DFT results

1. amorphous HfO2 with 6.7 OH per nm², after adsorbing 5.0 HCl per nm², removal of one surface atom as H2O(g), 1.20 nm² cell: rev-vdW-DF2//r2SCAN+rVV10 (remark: not checked against measurements; a rebuilt layer, which a real surface needn't reach; an upper bound; one patch of a glass that a learned potential made) lowest removal energy found among the sites, with any ligands supplied by the surface 0.73 eV
2. SiH3(NMe2) adsorbed on Si(111), with one Cl on each top Si atom, coverage 0.87 per nm², intact: r2SCAN+rVV10 (remark: not checked against measurements) energy of adsorption, negative when adsorption is favorable -0.34 eV
3. Cl-covered Re(0001) (5.7 Cl atoms per nm² on the terrace), etch step *ReCl3 + *Cl → ReCl4(g) (the Re is an adatom, and takes Cl from the terrace), 1.05 nm² cell: rev-vdW-DF2//r2SCAN+rVV10 (remark: not checked against measurements) energy change of the surface reaction up to the adsorbed products, without desorption 0.02 eV, reaction energy with the product kept adsorbed in its lowest-energy geometry found -0.33 eV
4. cubic Al1 Ni1 (space group Pm-3m), 1/2[1-11](110) slip: DFT (r2SCAN) (remark: not checked against measurements) γ_us (normal and lateral relaxation) 811 mJ/m², position of the unstable stacking fault as a fraction of the slip vector (normal and lateral relaxation) 0.47
5. adsorbed C2H6 on Al/Rh-terminated RhAl(110): rev-vdW-DF2 maximum C–H bond distance in the adsorbate 1.12 Å, internal C-C bond length of the adsorbate 1.52 Å
6. rutile-type TiO2, (100) film at -1% biaxial strain, space group Pnnm, the ideal rutile cell's axes: DFT (LDA) (remark: not checked against measurements) a-axis lattice constant 4.611 Å, cell length b 4.506 Å, length of lattice vector c 2.890 Å, cell volume per formula unit 30.02 Å3
7. oxygen vacancy near the a-HfO2/a-InGaZn4O7 interface, 5.5 Å into the amorphous HfO2 from interface 2, total charge +2, reaction: H in the O vacancy + H on a nearby anion → the vacancy + H2: r2SCAN + harmonic transition-state theory (remark: one path at one site in one model; the H2 is bound to the site; more than one step, with one saddle converged; only H's modes are counted; no tunnelling; not checked against measurements) reverse H/D kinetic isotope effect at 125 °C 2.5, reverse H/D kinetic isotope effect at 400 °C 2.0
8. a bilayer of WSSe (Se-W-S from the bottom) on MoSe2 in AbA BcB stacking, sites lettered from the bottom, anions in capitals, strained to a common lattice: optB86b-vdW (remark: not checked against measurements) valence band maximum with respect to the top-surface vacuum level -5.863 eV, conduction band edge E_c relative to the vacuum level on the upper side -4.719 eV
9. fcc Cu(001) / Al-terminated L12 Al3Sc(001) junction, listed from the bottom up, matched at 13:5 surface cells, strained by up to 0.1%, each crystal's close-packed rows turned from the last one's by 15°: DFT (r2SCAN) (remark: an idealized interface) d_⊥ between lower Cu and upper Al3Sc 1.97 Å, nearest-neighbor Cu-Al separation between the lower Cu and the upper Al3Sc 2.34 Å, nearest-neighbor Cu-Sc separation between the lower Cu and the upper Al3Sc 3.83 Å
10. single interstitial Cu atom in a-GeSe2, Fermi level at mid-gap: PBEsol on r2SCAN geometries (remark: not checked against measurements; a learned potential made the glass; no lower charge was tried; the guest binds to a flaw of the glass in some cells) energetically favoured charge state -1 e
11. zero-bias MIM junction of FE ZrO2(001) (Pca2_1) with Pt(111) on both sides, 8 cation planes thick, fcc Pt strained to fit the film, abrupt single-domain model, polarization counted from cubic fluorite: r2SCAN+rVV10 (remark: not checked against measurements; the electrode is strained by up to 5.3%; an electrode reconstructed) zero-field P_z of the mid-film structure (cubic fluorite reference) 58.5 μC cm⁻², electric flux density D at mid-thickness of the film 58.8 μC cm⁻², relative change in out-of-plane lattice spacing from bulk to film center at the same in-plane lattice -0.3 %
12. Ir–Pt pair (neutral atoms, isolated), lowest electronic state found, head-on collision, by centre-of-mass energy: scalar-relativistic MP2 (remark: not checked against measurements; lacks spin-orbit coupling, which matters here; less sure, as one determinant describes the pair poorly; far from CCSD(T), as second order isn't enough) closest-approach distance at 1 eV 1.811 Å
13. gaseous Ir(dmae)2, name: bis(2-dimethylaminoethoxo)iridium: binary-encounter-Bethe (BEB) theory on Hartree-Fock orbitals with an ωB97M-V threshold (remark: not checked against measurements; its ionization threshold is unsure; Hartree-Fock's electronic state may differ from DFT's) total EI cross section (50 eV) 32.2 Å², total EI cross section (70 eV) 34.7 Å², total EI cross section (100 eV) 34.3 Å², total EI cross section (200 eV) 27.8 Å², total EI cross section (500 eV) 16.6 Å², total EI cross section (1000 eV) 10.1 Å²
14. gaseous WO2Cl, name: chlorodioxotungsten: ωB97X-D3(BJ) zero point energy (ZPE) 0.193 eV
15. alpha-Al2O3 (space group R-3c), P on O's site, net spin 0 μB at charge +7 and 1 μB at charge +6: hybrid DFT (HSE06) (remark: it has rearranged away from the named sites; one charge is never the lowest (negative U); the same atoms are lower as another defect; an unsure charge correction) (+6/+7) thermodynamic transition level above the valence band edge 3.39 eV, (+6/+7) thermodynamic transition level below the conduction band edge 4.73 eV
16. pre-reaction complex for the gas-phase abstraction reaction TaI5 + SiCl3 → TaI4 + SiCl3I, doublet: ωB97X-D3(BJ) tantalum–iodine distance for the bond that the reaction cleaves 2.65 Å, Ta-I MBO (bond broken on reaction) 1.21, r(Si–I) for the bond made in the reaction 4.16 Å, Mayer bond order of the Si–I bond formed in the reaction 0.00
17. amorphous SiO2 with 4.1 OH per nm², N atom (in C12H31MoN4; bonded to C and Mo; accepting an H bond from O; one of 2 alike) of reacted Mo(NtBu)2(NMe2)2 (turned into C12H31MoN4 (with H from the slab, on O)), coverage 0.34 per nm²: PBEsol ΔSCF on r2SCAN+rVV10 geometries (remark: not checked against measurements; one small patch, and a learned potential made the glass; the surface is metastable, as it has a lower form; other products may be lower) core-level N 1s binding-energy shift (relative to N bonded to C and Mo in gaseous Mo(NtBu)2(NMe2)2) 0.19 eV
18. amorphous indium gallium zinc oxide with an atomic ratio of In:Ga:Zn = 1:1:2, O atom (neighbours Ga at 1.85 Å (which has 4 O), Zn at 1.90 Å (4 O), Zn at 1.93 Å (3 O); 2.53 Å from the defect) with the most spin in its sphere at an O vacancy holding two H (charge +1; as two H on metals; the missing O was bonded to 1 In and 3 Zn; nearest metals Zn at 1.8 Å, Zn at 2.1 Å, In at 2.1 Å, Zn at 2.6 Å and Zn at 3.5 Å): LAK on r2SCAN geometries (remark: a learned potential made the glass; this form is never the stable one in HSE06) s-orbital spin population in the atom's PAW sphere 0.004 electrons, α minus β p-electron population in the atom's PAW sphere 0.109 electrons
19. the aqueous cleavage of the Ge-Ge bond of Ge(OH)3-GeH3 (a cluster model of germanium) by water, 3 further explicit waters, in pure water, associative path: LC-ωPBE-D3(BJ)/SMD//B3LYP-D4 (remark: this method missed its lab check) ΔG of the reactant complex vs. separated reactants (25 °C) 14.8 kJ/mol, free energy of intermediate 1 (adduct) at 25 °C with respect to the separated reactants 91.8 kJ/mol, free energy of the second transition state (Ge–Ge bond breaking) with respect to the isolated reactants at 25 °C 169.7 kJ/mol, Gibbs energy of the 2nd intermediate with respect to the infinitely separated reactants at 25 °C (bond ruptured, new group attached to the centre) 167.7 kJ/mol, TS3 Gibbs energy vs. free reactants (2 H transfers, 25 °C) 165.1 kJ/mol, ΔG(separated reactants → product complex) at 25 °C 17.9 kJ/mol
20. InGaZnO4 in the amorphous phase, Ga atom (neighbours O at 1.81, 1.85 and 1.89 Å; H at 1.60 Å; nearest metal Ga at 3.18 Å; 1.6 Å from the defect) at an O vacancy holding two H (charge +2; as one H on metal and a hydroxyl; the missing O was bonded to 1 In, 1 Ga and 1 Zn; nearest metals Ga at 1.8 Å, In at 2.4 Å, Zn at 2.5 Å, Zn at 3.0 Å and Ga at 3.6 Å): r2SCAN ΔSCF (remark: not checked against measurements; a learned potential made the glass; without the cell's charged background, about 0.2 eV higher per unit of positive charge) Ga 2p binding energy relative to the average for gallium in the defect-free film 0.41 eV
21. β-Si3N4, interstitial Fe, net spin 3 μB at charge -1 and 2 μB at charge -2, in a metastable form at charge -1: hybrid DFT (HSE06) (−2/−1) thermodynamic transition level above the valence band edge 4.38 eV, (−2/−1) thermodynamic transition level below the conduction band edge 1.39 eV
22. bare Mo(110) surface, O atom (in C4O4W; bonded to C, and to 3 Mo of the surface) of the adsorbed product of the step W(CO)5* → W(CO)4* + CO* (earlier: W(CO)6 dissociates at its bond to CO), coverage 0.89 per nm²: r2SCAN ΔSCF on r2SCAN+rVV10 geometries (remark: its lab check passed, but had no case like this; the product may have lower forms) O 1s core-level binding energy (CLBE, Fermi-level reference, aligned to one measured peak) 531.84 eV
23. P-doped amorphous SiO2 (PSG) with eight Si atoms for every P atom (simulation cell Si32P4O74), one H2O molecule, at one cell's bottleneck, in a ring of 6 Si, 1 P and 7 O atoms, centred 2.32 Å from the nearest atom of the undisturbed glass, closest contact H to O 2.05 Å: r2SCAN+rVV10 (remark: the glass is a bond-switching model; one of the path's saddles is unconfirmed, so the barrier may be too low) jump distance 4.2 Å, net displacement of the most displaced host atom in the barrier-crossing event 0.6 Å, single-jump E_a from the less stable side (coarser settings) 0.12 eV, ΔE‡ for that one hop from the deeper to the shallower site (coarser settings) 0.58 eV
24. complex formation equilibrium NH3 + [Fe(NH3)(H2O)5]²⁺ ⇌ [Fe(NH3)2(H2O)4]²⁺ + H2O in aqueous medium: r2SCAN-D4/SMD//B3LYP-D4 with 12 explicit outer waters (remark: the same calculation in ωB97M-V/SMD missed its lab check; the method's mean absolute error on like measurements is 1.9 log units) log K for binding at 25 °C 2.1
25. B2 RuSi, r2SCAN structure: DFT-PBEsol ρ₀λ product (constant mean free path approximation) 16.6 ×10⁻¹⁶ Ω m²
26. otherwise clean Si(001)-(2×1) surface, reaction Br* + H* → HBr(g) (recombinative desorption) at neighbouring atoms of two dimers in one row (Ge-Br and Ge-H), 2.36 nm² cell: rev-vdW-DF2//r2SCAN+rVV10 (remark: not checked against measurements; a state with two lone dangling bonds may have a lower, spin-polarized form) reaction energy ΔE_r to the isolated products 1.54 eV
27. NC4H8⁺ (rearranged structure) + SnCl3⁻ ion-pair channel of electron collisions with SnCl3(NC4H8) in the gas phase, ligand: pyrrolidino: ωB97M-V//ωB97X-D3(BJ) (remark: not checked against measurements) thermodynamic threshold energy at 0 K 3.57 eV
28. gas-phase reaction BCl2(OiPr) → BCl2 + OiPr: PBE0-D3(BJ) d(B-O) to the leaving ligand in the reactant 1.329 Å, total bond order to the leaving ligand (Wiberg-Mayer analysis) 1.22, relaxed bond force constant k_relaxed for the bond that dissociates 697 N/m, Q_Bader(L), L = leaving ligand, reactant geometry -0.76 e, D_e to unrelaxed fragments 582 kJ/mol
29. CH3CH(CH3)O adsorbed on W(110): rev-vdW-DF2 (remark: this method missed its lab check) formation energy E_f with respect to gaseous CH4, H2O and H2 0.30 eV
30. hexagonal As1 Pt1 Sr1 (space group P63/mmc), r2SCAN structure: r2SCAN + spin-orbit coupling ρ₀λ product along a (constant mean free path approximation) 10.7 ×10⁻¹⁶ Ω m², ρ₀λ product along c (constant mean free path approximation) 178 ×10⁻¹⁶ Ω m², ρ·λ (constant-MFP model, with ρ taken as 3/Tr σ) 15.6 ×10⁻¹⁶ Ω m²
31. hydroxylated ZrO2(-111) in the monoclinic phase, with 4.5 bridging OH/nm², HfCl4 adsorbed on a full inhibitor layer of butanal (bound by butanal + H* → C4H9O*; 3.0 per nm²), less one molecule per cell,, 1.33 nm² cell, gas at 10 Pa: transition-state theory on rev-vdW-DF2//r2SCAN+rVV10 (remark: not checked against measurements; with estimated vibrations) log10 θ_eq of the intact molecule at 250 °C, neglecting reactions 0.0
32. (111) surface of germanium with every outermost atom terminated by a single hydrogen atom, etch step (*Ge)SiI3 + I2(g) → *GeI + SiI4(g) (I2 breaking the last Si-Ge back bond), 1.25 nm² cell: HSE06-D3(BJ)//r2SCAN+rVV10 (remark: its k-points omit Γ, so the gap may be too wide) calculated gap between the highest occupied and lowest unoccupied levels of the thin slab before reaction, including surface states 1.82 eV, HOMO level of the slab before the etch step (E_vac = 0) -5.10 eV, E_LUMO (slab, before reaction, vs. vacuum) -3.28 eV, calculated thin-slab band gap including surface states after the reaction step and removal of any gaseous product 1.82 eV, top of the slab's occupied states relative to vacuum at the end of the step, with any evolved gas removed -5.14 eV, vacuum-aligned lowest unoccupied level of the product slab, free of gaseous products -3.32 eV